Calculations on a (100)-oriented surface of zirconium nickel silicide ZrNi₂Si₂ (space group I4/mmm) (7.5 Å thin film) with vdW-DF-cx yield a density of states N(E) averaged over approximately EF ± 0.2 eV of 0.872 states/eV per atom.
With GGA-PBEsol, we obtain for Si3C (space group P-6m2) (remark: doubtful) a density of states N(E) averaged over approximately EF ± 0.2 eV of 0.249 states/eV per atom.
With GGA-PBEsol, we obtain for CoCu (space group R-3m) a density of states N(E) averaged over approximately EF ± 0.2 eV of 0.618 states/eV per atom, an avg. Fermi velocity vF of 4.390 10⁵ m/s, a DOS spin polarization near EF of -47.15 % and a largest on-site spin moment of 1.602 Bohr magnetons.
With GGA-PBEsol, we obtain for the (10-10) surface of Sc2Ni3Si (space group P63/mmc) (4.3 Å film) a density of states N(E) averaged over approximately EF ± 0.2 eV of 0.570 states/eV per atom.
Calculations on a (100)-oriented slab of hafnium silicide Hf₃Si (roughly 11 Å in thickness, outermost Hf sites occupied by Ti) with r²SCAN yield a density of states N(E) averaged over approximately EF ± 0.2 eV of 0.728 states/eV per atom, a DOS spin polarization near EF of 0.12 % and a largest on-site spin moment of 1.246 Bohr magnetons.
Calculations on the tantalum hydride TaH₂ (space group Fm3̄m) with HSE06 yield a density of states N(E) averaged over approximately EF ± 0.2 eV of 0.304 states/eV per atom and an avg. Fermi velocity vF of 6.261 10⁵ m/s.
Calculations on the (100) surface of HfTiZnGa (space group I-4m2) (6.2 Å film) with HSE06 yield a density of states N(E) averaged over approximately EF ± 0.2 eV of 0.619 states/eV per atom.
With HSE12, we obtain for the (100) surface of CaZnGa3 (space group I-4m2) (8.3 Å film) a density of states N(E) averaged over approximately EF ± 0.2 eV of 0.288 states/eV per atom.